Calculated properties

Compound, Space group, Method, Remark, Result
In2AlAs3, I-4m2, HSE06 + SOC, -, intrinsic Seebeck coefficient along the a axis at 600 K -637 μV/K; intrinsic Seebeck coefficient along the a axis at 900 K -422 μV/K; Seebeck coefficient Sc of the undoped material at 600 K -649 μV/K; Seebeck coefficient Sc of the undoped material at 900 K -415 μV/K
2H-WTe2, P63/mmc, r2SCAN + SOC, "The undoped crystal's own electrons and holes change the coefficient by 10 μV/K or more up to 10¹⁹ per cm³ at 900 K, and the second set's often at heavier doping and lower temperature too. Those values hang on the gap, and on giving electrons and holes the same relaxation time. r2SCAN usually makes a gap too narrow. HSE06 gives these bands a gap of 0.98 eV", undoped electrical conductivity over relaxation time at 600 K 0.0059 ×10¹⁸ per Ω m s; undoped electrical conductivity over relaxation time at 900 K 0.14 ×10¹⁸ per Ω m s
Gd3NbO7, Cmcm, PBEsol, has imaginary modes; without LO-TO splitting, highest-frequency Γ mode without LO–TO splitting 821 cm⁻¹
CaAl2O(BO3)2, R-3c, r2SCAN, -, average linear TEC at T = 1000 K 2.0 10⁻⁶/K; average linear TEC at T = 1300 K 2.2 10⁻⁶/K